LAK on r2SCAN geometries run on InGaZnO4 (amorphous, low density, 4.75 g/cm³), Zn atom (bonded to 4 O; 3.81 Å from the defect) at interstitial H (charge -1; as H on metal; nearest metals Zn at 1.6 Å, In at 2.5 Å, Zn at 2.7 Å, Zn at 3.0 Å and In at 3.1 Å) (remark: such values missed their lab check; a learned potential made the glass; usually not the lowest form at this charge; includes a lasting rearrangement of the glass) finished: quadrupole coupling C_Q of ⁶⁷Zn = -17.8 MHz